Calculated properties

compound & symmetry & case & functional & peak thermoelectric power factor per relaxation time at 300 K [×10¹⁰ W/(m K² s)] & peak thermoelectric power factor per relaxation time at 600 K [×10¹⁰ W/(m K² s)] & peak thermoelectric power factor per relaxation time at 900 K [×10¹⁰ W/(m K² s)] \\
\hline
MgBa$_{2}$B$_{2}$S$_{6}$ & C2/m, no. 12 & electrons in the conduction band & r2SCAN+SOC & 7.7 & 17 & 26 \\